{"formula": "Sm₃RuGa₃", "sg": "No. 12", "xc": "r²SCAN+rVV10", "remark": "4f moments left out; the magnetic order is undecided", "largest local moment [Bohr magnetons]": 0.14, "magnetization [T]": 0.05, "absolute value of the spin polarization at EF [%]": 18}
{"formula": "BaCa₃Pb₂O₈", "sg": "No. 6", "case": "(111̄)-oriented surface", "xc": "r2SCAN", "surface energy [J/m2]": 0.85}
{"formula": "Cs₃Bi", "sg": "No. 225", "xc": "r²SCAN+rVV10", "magnetization M [Bohr magnetons per atom]": 0.00}
{"formula": "Zr9O2N4", "sg": "C2/m", "case": "(310) surface", "xc": "r2SCAN", "vacuum work function [eV]": 2.83}
{"formula": "PbLu₂O₂", "sg": "No. 139", "case": "(102)-oriented surface", "xc": "r2SCAN", "vacuum work function [eV]": 3.14}
{"formula": "GaNbO4", "sg": "C2/m", "case": "(001) surface, slab: large", "xc": "r2SCAN", "r2SCAN-calculated adsorption energy E_ads for H₂O [eV]": -0.97, "r2SCAN-calculated adsorption energy E_ads for NH₃ [eV]": -1.01, "H₂O adsorption energy minus NH₃ adsorption energy with the r2SCAN meta-GGA functional [eV]": 0.040}
{"formula": "MgC₂₀N₂F₂₈", "sg": "No. 2", "case": "Cu_{Mg}", "xc": "the study of a defect (r²SCAN+rVV10, along one configuration coordinate)", "defect emission linewidth (FWHM) at room temperature [eV]": 0.45, "Huang-Rhys factor of the defect": 2.6}
{"formula": "In₂AsP", "sg": "No. 115", "xc": "r²SCANh", "atomic volume [Å³/atom]": 26.9}
{"formula": "Tm13In2", "sg": "C2/m", "xc": "r2SCAN", "remark": "4f moments left out; the magnetic order is undecided", "largest local moment [Bohr magnetons]": 0.21, "magnetization [T]": 0.00, "absolute value of the spin polarization at EF [%]": 0.00, "FM stabilisation energy against the most favourable competing order [meV per magnetic atom]": -4}
{"formula": "SrGa₂Te₂Se₂", "sg": "No. 66", "xc": "HSE06", "calculated band gap [eV]": 1.85}
{"formula": "Mo3S7Cl4", "sg": "P21/c", "case": "neutral Mo vacancy, Mo-rich", "xc": "r²SCAN+rVV10", "formation enthalpy [eV]": 4.78}
{"formula": "K₂SnTe₅", "sg": "No. 140", "xc": "r²SCAN+rVV10", "formation energy from the elements [eV per atom]": -0.65}